Computed values

N_i at the C54-TiSi2(001)/TiN(111) CSL interface (Ti-terminated TiN), most stable site, one solute atom per 1.38 nm², matched at 7:19 surface cells, rotated by 4.2°, TiN strained by -3.1% and -3.6%, with a the shortest axis and c the longest by r2SCAN meta-GGA (remark: an idealized interface, with no sites tried inside the TiN; may not be fully relaxed; the host has moments that may be an artifact; the interface was relaxed in a higher electronic state) => distance from the N solute to the nearest Si atom 1.85 Å, distance from the N solute to the nearest Ti atom 1.93 Å, Bader charge of the N solute -1.96 e, atomic volume of the N solute (Voronoi) 9.4 Å^3
interstitial N at the coincidence interface of B20 CoSi(001) with Ta-terminated WC-type TaN(0001), most stable site, one solute atom per 1.54 nm², matched at 8:21 surface cells, rotated by 0°, TaN strained by -0.5% and -1.5% by r2SCAN meta-GGA (remark: an idealized interface, with no sites tried inside the TaN; the host has moments that may be an artifact; the interface was relaxed in a higher electronic state) => distance from the N solute to the nearest Si atom 1.77 Å, distance from the N solute to the nearest Co atom 2.00 Å, distance from the N solute to the nearest Ta atom 2.02 Å, Bader charge of the N solute -1.88 e, atomic volume of the N solute (Voronoi) 9.4 Å^3
interstitial N at the (103)[010] symmetric tilt grain boundary in C11b WSi2, most stable site, one solute atom per 1.00 nm² by r2SCAN meta-GGA => distance from the N solute to the nearest Si atom 1.74 Å, distance from the N solute to the nearest W atom 2.12 Å, Bader charge of the N solute -2.21 e, atomic volume of the N solute (Voronoi) 8.7 Å^3
interstitial N at the coincidence interface of Pnma NiSi(010) with two sheets of graphene, most stable site, one solute atom per 1.13 nm², matched at 4:21 surface cells, rotated by 12.6°, graphene strained by 2.4% and 1% by r2SCAN+rVV10 (remark: an idealized interface, with no sites tried inside the graphene) => distance from the N solute to the nearest Si atom 1.73 Å, distance from the N solute to the nearest Ni atom 1.99 Å, Bader charge of the N solute -2.00 e, on-site moment of the N solute by Hirshfeld population analysis 0.00 Bohr magnetons, atomic volume of the N solute (Voronoi) 13.2 Å^3
interstitial N at the coincidence interface of Si-terminated NiSi2(111) with Ti-terminated TiN(111), most stable site, one solute atom per 0.88 nm², matched at 7:12 surface cells, rotated by 10.9°, TiN strained by -2.8% and -2.8% by r2SCAN meta-GGA (remark: an idealized interface, with no sites tried inside the TiN) => distance from the N solute to the nearest Si atom 1.72 Å, distance from the N solute to the nearest Ti atom 1.94 Å, distance from the N solute to the nearest Ni atom 2.03 Å, Bader charge of the N solute -1.96 e, atomic volume of the N solute (Voronoi) 9.6 Å^3
interstitial N at the metastable form of the coincidence interface of C54 TiSi2(001) with N-terminated wurtzite AlN(000-1), most stable site, one solute atom per 0.79 nm², matched at 4:9 surface cells, rotated by 0.1°, AlN strained by 2.5% and 1.9%, with a the shortest axis and c the longest by r2SCAN meta-GGA (remark: an idealized interface, with no sites tried inside the AlN; the clean interface may be only metastable) => distance from the N solute to the nearest Si atom 1.78 Å, distance from the N solute to the nearest Ti atom 2.00 Å, Bader charge of the N solute -1.85 e, atomic volume of the N solute (Voronoi) 11.0 Å^3
interstitial N at the coincidence interface of B20 CoSi(001) with O-terminated α-quartz SiO2(0001), most stable site, one solute atom per 1.54 nm², matched at 8:7 surface cells, rotated by 0°, SiO2 strained by 2.9% and 1.8% by r2SCAN meta-GGA (remark: an idealized interface, with no sites tried inside the SiO2; the partner has distorted; the host has moments that may be an artifact; the interface was relaxed in a higher electronic state) => distance from the N solute to the nearest Si atom 1.75 Å, distance from the N solute to the nearest Co atom 1.85 Å, Bader charge of the N solute -1.66 e, on-site moment of the N solute by Hirshfeld population analysis 0.08 Bohr magnetons, atomic volume of the N solute (Voronoi) 9.0 Å^3
nitrogen at the coincidence-lattice interface of rhodium (111) with the (0001) face of β-phase Si3N4, most stable site, one solute atom per 1.56 nm², matched at 25:3 surface cells, rotated by 30°, Si3N4 strained by 2% and 2% by r2SCAN meta-GGA (remark: an idealized interface, with no sites tried inside the Si3N4) => distance from the N solute to the nearest Si atom 1.72 Å, distance from the N solute to the nearest Rh atom 1.88 Å, Bader charge of the N solute -1.32 e, on-site moment of the N solute by Hirshfeld population analysis 0.00 Bohr magnetons, atomic volume of the N solute (Voronoi) 10.0 Å^3
N in an interstitial position at the (113) twin GB of C54 TiSi2, most stable site, one solute atom per 0.72 nm², with a the shortest axis and c the longest by r2SCAN meta-GGA => distance from the N solute to the nearest Si atom 1.82 Å, distance from the N solute to the nearest Ti atom 1.99 Å, Bader charge of the N solute -2.06 e, atomic volume of the N solute (Voronoi) 9.6 Å^3